Computed values

Formula & Method & Remark & Minimum energy thermochemically required for the reaction at 0 K [eV] \\
\hline
gas-phase dissociative electron attachment e⁻ + SnH2(iPr) → SnH(iPr) + H⁻ & CCSD(T)//ωB97X-D3(BJ) & not checked against measurements & 1.29 \\